{"compound": "Si₂₈B₂₄N₅₄C₈H₁₀ model of amorphous SiBCN with 8 at.% hydrogen", "system": "one CO molecule", "method": "PBE0-D3(BJ) on r2SCAN+rVV10 geometries", "remark": "not checked against measurements; the glass is a bond-switching model; for the intact gas, which may also react with the glass; may be too low, as a cell with no path isn't counted; in some cells counted from a lower form of the glass", "barrier to diffusion (highest point of the easiest path through the glass, relative to the lowest site, median over 4 cells) [eV]": 1.39}